monoclinic HfO2 in P21/c | DFT (PBEsol) | minimum pair distance r$_{min}$ around Hf sites 2.029 Å